Compound  Symmetry  System  Functional  Remark  Result
La2AlCd  P4/mmm  -  HSE  -  calculated band gap Eg 0.0 eV
Al4As4InSb  Imm2  +1% isotropic strain within the (001) plane  PET-OMat-S (machine-learned potential)  -  strain energy per atom 1.402 meV atom⁻¹; average in-plane stress (tensile positive) 0.861 GPa
lead tin telluride Pb4SnTe5  Immm  -  GGA-PBEsol  -  heat of formation -0.4 eV/atom
F2Mn2OSr2Te2  I4/mmm  [110] axis strained uniaxially by -1.5%  r2SCAN+rVV10  -  largest atomic spin magnetic moment 4.110 Bohr magnetons; strain energy per atom 1.418 meV atom⁻¹; uniaxial stress (+ tensile, − compressive) -1.535 GPa
HHgI  P1  -  PET-OMAD-S+D3(BJ) (machine-learned potential)  -  modulus of rigidity (Hill average) 4.88 GPa; Hill-averaged Young's modulus 12.96 GPa; Hill-averaged Poisson ratio 0.328; aggregate compressional wave velocity VP 1.647 km/s; polycrystalline transverse sound velocity 0.834 km/s; elastic Debye temperature θD 94.05 K
AlCuZn2 intermetallic  P63/mmc  -  GGA-PBEsol  -  softest optical mode frequency at q = 0 (negative if unstable) -33.87 cm-1
titanium aluminum carbide Ti3AlC  Pm-3m  -  LDA  -  softest optical mode frequency at q = 0 (negative if unstable) 225.9 cm-1
AlB3N4  P-4m2  [110] axis strained uniaxially by -1.5%  GGA-PBEsol  -  strain energy per atom 2.434 meV atom⁻¹; uniaxial stress (+ tensile, − compressive) -6.795 GPa
RuIrCu  P4/nmm  -  GGA-PBEsol  -  atomic volume 13 Å³ per atom
Ti2Ni2Cu2InAl  P-4m2  on the lattice of Ti2Pt2Cu2InAl  GGA-PBEsol  -  electronic density of states near the Fermi level (within about 0.2 eV) 0.579 states/eV per atom
hafnium tin lead arsenide Hf4SnPbAs6  I-42m  +1.6% isotropic strain within the (100) plane  r²SCAN  without LO-TO splitting  top zone-centre optical mode 235 cm-1
barium titanium tin oxide Ba2TiSnO6  Fm-3m  pressurized to 3 GPa  r²SCAN  -  softest optical mode frequency at q = 0 (negative if unstable) 130.4 cm-1; average lattice thermal conductivity at room temperature 9.646 W/m-K; isotopically pure lattice thermal conductivity κ_pure at room temperature, averaged over x, y and z 9.762 W/m-K
GeSi4Sn3  R3m  -  HSE  -  elastic Debye temperature θD 323.5 K
Ga2PN  Cm  -  LDA  -  atomic volume 15 Å³ per atom
MoAgCu2 intermetallic  Pmm2  -  r²SCAN  -  atomic volume 14 Å³ per atom
cesium tin fluoride CsSnF3  R3c  -  GGA-PBEsol  without LO-TO splitting  top zone-centre optical mode 450 cm-1